Computed values

[AM05] rock-salt TaC in Fm-3m, -1.5% biaxial strain in the (110) plane: density of electronic states g(E) within roughly 0.2 eV on either side of the Fermi level = 0.298 states/eV per atom, avg. Fermi velocity vF = 9.781 10⁵ m/s, energy relative to the unstrained structure = 10.67 meV/atom, avg. in-plane stress (+ = tension) = -11.09 GPa
[LDA] CoCuGa2 in I-4m2: ΔHf = -0.2 eV atom⁻¹
[revPBE0] Cl6Cu2Ge in R-3: theoretical band-gap energy = 2.8 eV
[PBEsol] HLaS in P63/mmc: ΔHf = -1.7 eV atom⁻¹
[PBEsol] Cd3Nd in Fm-3m (remark: not the ground state): V/N = 23 Å³ per atom
[LDA] CdPbSSe in P-6m2, on the lattice of MgPbSSe (remark: without LO-TO splitting): ω_max(Γ) = 250 1/cm
[HSE06] BaNa2Mg in Fm-3m: theoretical band-gap energy = 0.0 eV
[r²SCAN+SOC] Pt2SnPb in P-6m2: density of electronic states g(E) within roughly 0.4 eV on either side of the Fermi level = 0.412 states/eV per atom, PtSn–PtPb mixing energy (P63/mmc endmembers as reference) = 13.36 meV/atom